Computed values

- (116) tetragonal Cu2HgSnTe4 surface in I-4: r2SCAN+rVV10 surface energy γ 0.49 J/m2
- (10-10) hexagonal Na2In3Ge3 surface in P6_3cm: r2SCAN surface energy γ 0.47 J/m2
- (11-2) triclinic Cs3RbTe3S3 surface in P1: r2SCAN+rVV10 (remark: perhaps lowered by a distortion) surface energy γ 0.30 J/m2
- (110) triclinic K3Pb5ThF17 surface in P1: r2SCAN surface energy γ 0.37 J/m2
- (116) tetragonal Be2NiO3 surface in P4_2/mmc, spin-restricted: r2SCAN surface energy γ 1.70 J/m2
- (10-14) rhombohedral NaSnBr3 surface in R3c: r2SCAN+rVV10 surface energy γ 0.21 J/m2
- (110) triclinic LiBe5NOF12 surface in P1: r2SCAN+rVV10 (remark: may be polar) surface energy γ 0.50 J/m2
- (201) monoclinic Cu2Mg2Hg3CdGa2Te10 surface in C2: r2SCAN+rVV10 surface energy γ 0.48 J/m2
- Ni2In-type MnCoSi in P63/mmc, (0001) surface: r2SCAN surface energy γ 1.48 J/m2
- (10-11) hexagonal InPbBi surface in P6_3mc: r2SCAN+rVV10 (remark: perhaps lowered by a distortion) surface energy γ 0.58 J/m2
- (01-18) rhombohedral Ti3Mo4C7 surface in R-3m: r2SCAN surface energy γ 2.79 J/m2
- (103) tetragonal Sc2TiPt6Al3 surface in I4/mmm: r2SCAN surface energy γ 1.49 J/m2
- (100) tetragonal Pd2AgSi3Sb2P6 surface in I-42m: PBEsol surface energy γ 0.84 J/m2
- Mg2HgCdS4 in Pmn21, (120) surface: r2SCAN surface energy γ 0.44 J/m2
- (001) monoclinic Sb4Si3O12 surface in C2: r2SCAN (remark: may be polar) surface energy γ 1.46 J/m2
- RuPS in P21/c, (100) surface: r2SCAN+rVV10 surface energy γ 1.14 J/m2